r2SCAN run on Al1 C2 Hf4 Ru1 (P-6m2, #187) finished: calculated band gap = 0.00 eV
WC run on BeHgZnS3 (Imm2), -0.75% biaxial strain in the (100) plane finished: calculated band gap = 1.22 eV
HSE06 run on La3 Sb4 Sc4 Y1 (I4mm, #107) finished: calculated band gap = 0.00 eV
DD-PBE0+SOC run on Al2 As7 Ga2 In3 (I-4m2, #119) finished: calculated band gap = 0.68 eV
MN12-SX run on Mo1 Nb2 O8 (P1, #1), (001) in-plane biaxial strain of +1.6% finished: calculated band gap = 3.80 eV
HSE06 run on Be3 Cd1 S3 Se1 (R3m, #160), lattice parameters set to Be3ZnS3Se values finished: calculated band gap = 1.70 eV
evGW@r2SCAN run on NBrCl (P-1), +2.4% biaxial strain in the (100) plane, other dimensions held finished: calculated band gap = 5.46 eV
HSE06 run on In2Ga5AlAs8 (P3m1), on the lattice of In2Ga5AlP8 finished: calculated band gap = 1.06 eV
GW (G₀W₀@HSE06) run on C1 Si1 (P3m1, #156) finished: calculated band gap = 3.03 eV [expt.: C1 Si1 (phase not stated): band gap = 3.23 eV (one of several polytypes)]
DD-RSH-CAM run on B1 N4 P1 Si1 (R3, #146) finished: calculated band gap = 7.19 eV
r2SCAN run on Au2 Ce1 Si2 (I4/mmm, #139) finished: calculated band gap = 0.00 eV [expt.: band gap = 0 eV (a metal, no gap)]
HSE06 run on Ag1 Cl3 Sn1 (P1, #1) finished: calculated band gap = 3.89 eV